DFT results

1. adsorbate-free Co (0001) facet, surface Co atom (bonded to H and 9 Co, and to Si of the adsorbate; 0.1 Å above the adsorbate-free surface's top heavy atom; one of 2 alike) beside the adsorbed product of the step SiH3(NiPr2) → SiH3* + NiPr2*, areal coverage of 1.19 per square nanometer: RPBE ΔSCF on r2SCAN+rVV10 geometries (remark: its lab check passed, but had no case like this; the product may have lower forms; about the mean of a spin-split line) core-level Co 2p3/2 binding-energy shift (relative to the substrate's own line) -0.02 eV